When PaRb2I6 in Fm-3m is calculated with r2SCAN+rVV10, the sizes of spin moments (with spin-orbit coupling, Pa) is 0.95 μB.
When PuBa2Cs3O6 in C2/m is calculated with r²SCAN, the sizes of spin moments (with spin-orbit coupling, Pu) is 2.60 μB.
When TlRh2Ce2 in P4/mbm is calculated with r²SCAN, the sizes of spin moments (with spin-orbit coupling, Ce) is 0.12 μB.
We ran r2SCAN+U on RaMnAs2O8 in C2/m and found that its sizes of spin moments (with spin-orbit coupling, Mn) is 2.57 μB.